In-Ga-Zn oxide (amorphous, 1:4:1 metal atomic ratio), Zn atom (bonded to 4 O; to 5 O without the defect; 3.23 Å from the defect) at an O vacancy holding one H (charge -1; as H on metal; the missing O was bonded to 3 Ga; nearest metals Ga at 1.8 Å, Ga at 2.0 Å, Ga at 2.3 Å, In at 2.8 Å and Ga at 2.9 Å) / r²SCAN (remark: such values missed their lab check; a learned potential made the glass; metals trap two of the electrons, and in HSE06 such forms are almost never as stable as charge +1; includes a lasting rearrangement of the glass) / ⁶⁷Zn quadrupole coupling constant (C_Q) 18.1 MHz / quadrupolar asymmetry parameter η_Q 0.83
single Cu adatom at an A-type step on Cu(111) with W in every other edge site / transition-state theory on RPBE with PBEsol's prefactor (remark: the same calculation in r2SCAN+rVV10 missed its lab check on barriers; the slab's magnetism may be an artefact; the added element's arrangement is assumed; the prefactor is assumed, and may be tenfold off) / exchange rate per path for step descent at 25 °C 7.2e+08 s⁻¹ / exchange rate per path for step descent at 100 °C 3.6e+09 s⁻¹ / exchange rate per path for step descent at 250 °C 2.2e+10 s⁻¹ / exchange rate per path for step descent at 400 °C 6.1e+10 s⁻¹
In-Ga-Zn oxide (amorphous, 1:1:2 metal atomic ratio), O atom (bonded to 1 Ga and 2 Zn; to 1 In, 1 Ga and 2 Zn without the defect; 3.04 Å from the defect) at an O vacancy holding two H (charge +2; as one H on metal and a hydroxyl; the missing O was bonded to 3 In and 1 Zn; nearest metals Zn at 1.9 Å, In at 2.0 Å, In at 2.3 Å, In at 2.9 Å and Zn at 3.7 Å) / r²SCAN (remark: not checked against measurements; a learned potential made the glass; without the cell's charged background, about 0.2 eV higher per unit of positive charge; with the core hole its sign may differ) / initial-state O 1s core-level shift (CLS) from the mean O binding energy in the defect-free film 0.35 eV / initial-state chemical shift of the O 1s XPS binding energy from the same atom's defect-free value 0.09 eV
amorphous SiO2 surface at a coverage of 4.1 F atoms per nm², B atom (in BCl2; bonded to 2 Cl, and to O of the surface) of reacted BCl3 (split into BCl2 (on O) and Cl (on Si)), adsorbate coverage of 0.69 per nm² / r²SCAN ΔSCF on r²SCAN+rVV10 geometries (remark: its lab check passed, but had no case like this; one small patch, and a learned potential made the glass; the surface is metastable, as it has a lower form; other products may be lower) / B 1s core-electron binding energy (CEBE) from the adsorbate-free substrate's vacuum level on a scale anchored to one measured line 199.64 eV